DFT results

Compound; Symmetry; System; Theory; Remark; Result
TiGeTe4; Cmc21; P substituting for Te (site 4 of 4), 1 in 24; r²SCAN+D3(BJ)-ATM; -; substitution energy 0.65 eV
B₂Ba₂MnO₆ (010) surface; C2/m, #12; 8.0 Å film; PBEsol; not the ground state; surface energy per unit area 0.86 J m-2
AsCNbTi (11-20) surface; P-6m2, #187; 4.9 Å film; r²SCAN; -; electronic density of states near the Fermi level (within about 0.2 eV) 0.374 states/eV per atom
SnB2TiO6; R-3; Zr substituting for Ti, 1 in 4; PET-OMat-S (machine-learned potential); doubtful: the cells may differ in a second way, such as a distortion that only some of them made, so their differences needn't come from the stated change; substitution energy -1.21 eV
GaIr₄MgZn₂; P4/mmm, #123; -; PBEsol; -; electronic density of states near the Fermi level (within about 0.4 eV) 0.603 states/eV per atom
Pd₄Rh; R-3m, #166; -; r²SCAN; -; electronic density of states near the Fermi level (within about 0.4 eV) 1.632 states/eV per atom
MgTaIr2; P4/mmm; -; v2-sregTM; -; electronic density of states near the Fermi level (within about 0.4 eV) 0.571 states/eV per atom
B₂CoLa; Cc, #9; -; r²SCAN; -; "D_calc 6.041 g cm⁻³; average nearest-neighbor distance 2.021 Å; cell length a 5.760 Å; unit-cell edge length b 5.760 Å; unit-cell parameter c 7.433 Å; conventional unit cell angle β 101.9 degrees"